{"formula": "Au2 Cu1 Mg1", "sg": "Fm-3m", "xc": "DFT-r2SCAN", "computed band gap with spin-orbit coupling [eV]": 0.00}
{"formula": "Be3 Nb1 Pt4", "sg": "P4/mmm", "xc": "DFT-r2SCAN", "computed band gap with spin-orbit coupling [eV]": 0.00}
{"formula": "In1 Sb1 Se1 Sn1", "sg": "R3m", "xc": "r2SCAN+rVV10", "computed band gap with spin-orbit coupling [eV]": 0.00}
{"formula": "Bi1 Sn4 Te3", "sg": "I4/mmm", "xc": "r2SCAN+rVV10", "computed band gap with spin-orbit coupling [eV]": 0.00}
{"formula": "Au6 Cu5 Mg1", "sg": "Immm", "xc": "DFT-r2SCAN", "computed band gap with spin-orbit coupling [eV]": 0.00}
{"formula": "MgPd5Bi", "sg": "P4/mmm", "xc": "DFT-r2SCAN", "computed band gap with spin-orbit coupling [eV]": 0.00}
{"formula": "Co3 W1", "sg": "I4/mmm", "xc": "DFT-r2SCAN", "computed band gap with spin-orbit coupling [eV]": 0.00}
{"formula": "Sb1 Se1", "sg": "P-3m1", "xc": "DFT-HSE06", "computed band gap with spin-orbit coupling [eV]": 0.00}
{"formula": "Mg3HfPt2", "sg": "Pmc21", "xc": "DFT-r2SCAN", "computed band gap with spin-orbit coupling [eV]": 0.00}
{"formula": "Pt1 Sn3 Ti12", "sg": "Pmmm", "xc": "DFT-r2SCAN", "computed band gap with spin-orbit coupling [eV]": 0.00}
{"formula": "Cs1 H2 Te1", "sg": "Cmcm", "xc": "DFT-HSE06", "computed band gap with spin-orbit coupling [eV]": 0.00}
{"formula": "CsCm2Ti2NbO10", "sg": "Cm", "xc": "DFT-r2SCAN", "computed band gap with spin-orbit coupling [eV]": 1.75}
{"formula": "Ga2 Hf1 Pt2", "sg": "Pmmn", "xc": "DFT-r2SCAN", "computed band gap with spin-orbit coupling [eV]": 0.00}
{"formula": "Cu1 I1 La1", "sg": "P-3m1", "xc": "r2SCAN+rVV10", "computed band gap with spin-orbit coupling [eV]": 0.00}
{"formula": "Au1 Nb1 Pd1", "sg": "Pnma", "xc": "DFT-r2SCAN", "computed band gap with spin-orbit coupling [eV]": 0.00}
{"formula": "Ge1 Pt2 Sr2", "sg": "C2/c", "xc": "DFT-r2SCAN", "computed band gap with spin-orbit coupling [eV]": 0.00}
{"formula": "Co1 Pt1 Rh1 Ti1", "sg": "Pmmm", "xc": "DFT-r2SCAN", "computed band gap with spin-orbit coupling [eV]": 0.00}
{"formula": "Te5 Zn1", "sg": "Cmmm", "xc": "DFT-HSE06", "computed band gap with spin-orbit coupling [eV]": 0.00}
{"formula": "SrAu2", "sg": "I41/amd", "xc": "DFT-r2SCAN", "computed band gap with spin-orbit coupling [eV]": 0.00}
{"formula": "Al3 Ge2 Hf3 Mn1", "sg": "P-62m", "xc": "DFT-r2SCAN", "computed band gap with spin-orbit coupling [eV]": 0.00}
{"formula": "Ru2 Ta1 Zn1", "sg": "Fm-3m", "xc": "DFT-r2SCAN", "computed band gap with spin-orbit coupling [eV]": 0.00}
{"formula": "Hf2 P3 Si1", "sg": "P-4m2", "xc": "DFT-r2SCAN", "computed band gap with spin-orbit coupling [eV]": 0.00}
{"formula": "Al1 Au6 Bi1", "sg": "P4/mmm", "xc": "DFT-r2SCAN", "computed band gap with spin-orbit coupling [eV]": 0.00}
{"formula": "Ag4 Se2 Te3", "sg": "C2/m", "xc": "r2SCAN+rVV10", "computed band gap with spin-orbit coupling [eV]": 0.00}
{"formula": "Au5 Ca1 Ga2", "sg": "Immm", "xc": "DFT-r2SCAN", "computed band gap with spin-orbit coupling [eV]": 0.00}
{"formula": "Cu6AuZn12", "sg": "R-3", "xc": "DFT-r2SCAN", "computed band gap with spin-orbit coupling [eV]": 0.00}
{"formula": "As2 La1 Pt2", "sg": "P4/nmm", "xc": "DFT-r2SCAN", "computed band gap with spin-orbit coupling [eV]": 0.00}
{"formula": "Al2 Ba1 Ir1", "sg": "Cmcm", "xc": "DFT-r2SCAN", "computed band gap with spin-orbit coupling [eV]": 0.00}
{"formula": "CsCl-type HfPd", "xc": "DFT-r2SCAN", "computed band gap with spin-orbit coupling [eV]": 0.00}
{"formula": "Hf1 P1 S1", "sg": "Immm", "xc": "DFT-HSE06", "computed band gap with spin-orbit coupling [eV]": 0.00}
{"formula": "SrAuGe", "sg": "Pmmm", "xc": "DFT-r2SCAN", "computed band gap with spin-orbit coupling [eV]": 0.00}
{"formula": "Ca1 N2 Re1", "sg": "P4/mmm", "xc": "DFT-r2SCAN", "computed band gap with spin-orbit coupling [eV]": 0.00}